SrPd2Pt2Ag in Imm2 by hybrid DFT (HSE06) → ΔHf -0.48 eV/atom
trigonal hafnium tantalum tungsten nitride (Hf2TaW2N5) in P3m1 by r2SCAN+SOC (remark: doubtful: it includes the strain energy of another functional's geometry) → ΔHf -0.99 eV/atom
orthorhombic Ga2NP in Pmn21 by r2SCAN+D4 → ΔHf -0.38 eV/atom
tetragonal V-Pt-Ag compound VPt2Ag in P4/mmm by DFT (r2SCAN) → ΔHf -0.41 eV/atom
monoclinic manganese iron boride (Mn3FeB4) in Pm by DFT-PBEsol → ΔHf -0.54 eV/atom
rhombohedral Sr3Ca3GeS8 in R-3m by r2SCAN+rVV10 → ΔHf -2.03 eV/atom
FrRuF6 in R-3m by hybrid DFT (HSE06) → ΔHf -2.27 eV/atom
YAuSn in P63mc by SevenNet-l3i5 (machine-learned potential) → ΔHf -0.84 eV/atom
tetragonal calcium silver germanide (CaAg2Ge2) in I4/mmm by TM → ΔHf -0.32 eV/atom
CuCd2GaSe4 in I-42m by DFT (r2SCAN) → ΔHf -0.65 eV/atom
hexagonal aluminum lutetium oxide (AlLuO3) in P-6m2 by DFT-PBEsol → ΔHf -2.95 eV/atom
monoclinic ordered Al2Hf0.5Zr0.5N2 in P2/m by PET-OMat-S (machine-learned potential) (remark: doubtful: it includes the strain energy of another functional's geometry) → ΔHf -1.01 eV/atom